{"compound": "Er3Th", "space_group": "Pm-3m", "method": "r2SCAN meta-GGA", "remark": "4f moments left out; the magnetic order is undecided", "largest atomic moment [μB]": 0.10, "magnetisation [T]": 0.05, "size of the spin polarisation at Fermi level [%]": 15, "lead of parallel spins over the best other order [meV per magnetic atom]": 3.6}
{"compound": "MgV5H6", "space_group": "C2/m, no. 12", "method": "r2SCAN meta-GGA", "largest atomic moment [μB]": 1.21, "magnetisation [T]": 0.00, "size of the spin polarisation at Fermi level [%]": 0.0, "lead of parallel spins over the best other order [meV per magnetic atom]": -303}
{"compound": "Cs2MnGeCl6", "space_group": "Amm2, no. 38", "method": "r2SCAN+rVV10", "largest atomic moment [μB]": 4.38, "magnetisation [T]": 0.00, "lead of parallel spins over the best other order [meV per magnetic atom]": -36}
{"compound": "Y8Ru4N3", "space_group": "P4mm, no. 99", "method": "r2SCAN+rVV10", "remark": "the magnetic order is undecided", "largest atomic moment [μB]": 1.02, "magnetisation [T]": 0.06, "size of the spin polarisation at Fermi level [%]": 9, "lead of parallel spins over the best other order [meV per magnetic atom]": 0.0}
{"compound": "MgCu2-type YFe2", "method": "DFT (PBE)", "largest atomic moment [μB]": 1.95, "magnetisation [T]": 0.77, "size of the spin polarisation at Fermi level [%]": 1, "lead of parallel spins over the best other order [meV per magnetic atom]": 85, "experimental value": "ordered moment 1.77 μB (MgCu2 type, for Fe), saturation moment per atom 0.967 μB (cubic, magnetization)"}
{"compound": "MgMn2As2", "space_group": "P-3m1, no. 164", "method": "r2SCAN+rVV10", "largest atomic moment [μB]": 3.97, "magnetisation [T]": 0.00, "lead of parallel spins over the best other order [meV per magnetic atom]": -355.1}
{"compound": "La2Th3Sn3C", "space_group": "P63/mcm", "method": "r2SCAN+rVV10", "largest atomic moment [μB]": 0.14, "magnetisation [T]": 0.03, "size of the spin polarisation at Fermi level [%]": 5, "lead of parallel spins over the best other order [meV per magnetic atom]": 6}
{"compound": "LaNiBH", "space_group": "P4/nmm, no. 129", "method": "r2SCAN+rVV10", "remark": "the magnetic order is undecided", "largest atomic moment [μB]": 0.24, "magnetisation [T]": 0.06, "size of the spin polarisation at Fermi level [%]": 7, "lead of parallel spins over the best other order [meV per magnetic atom]": 1}
{"compound": "MnNiSbAs", "space_group": "P3m1, no. 156", "method": "r2SCAN meta-GGA", "largest atomic moment [μB]": 3.72, "magnetisation [T]": 0.00, "size of the spin polarisation at Fermi level [%]": 0.0, "lead of parallel spins over the best other order [meV per magnetic atom]": -48}
{"compound": "MnFe2As", "space_group": "Fm-3m", "method": "r2SCAN meta-GGA", "largest atomic moment [μB]": 3.01, "magnetisation [T]": 0.00, "size of the spin polarisation at Fermi level [%]": 0.0, "lead of parallel spins over the best other order [meV per magnetic atom]": -35}
{"compound": "HfFeSi", "space_group": "Pnma, no. 62", "method": "r2SCAN+rVV10", "largest atomic moment [μB]": 2.23, "magnetisation [T]": 0.53, "size of the spin polarisation at Fermi level [%]": 71, "lead of parallel spins over the best other order [meV per magnetic atom]": 30}
{"compound": "La3YSb2", "space_group": "P-4m2, no. 115", "method": "r2SCAN meta-GGA", "remark": "the magnetic order is undecided", "largest atomic moment [μB]": 0.13, "magnetisation [T]": 0.02, "size of the spin polarisation at Fermi level [%]": 5, "lead of parallel spins over the best other order [meV per magnetic atom]": 0.8}